- bare Cu(111), reaction HexSH → C6H13S* + H* (by S-H scission; HexSH = hexanethiol), 0.88 nm² cell: r2SCAN+rVV10 (remark: this method missed its lab check on barriers; crowded by its periodic images) activation barrier (from the adsorbed state) 0.41 eV
- clean arsenic-terminated silicon (001) surface, 2×1, reaction N (adatom) + As (top layer) → N (top layer) + As (adatom) (an adatom's exchange into the top layer), 2.36 nm² cell: r2SCAN+rVV10 (remark: not checked against measurements) activation barrier (from an intermediate) 0.62 eV, reverse barrier 1.47 eV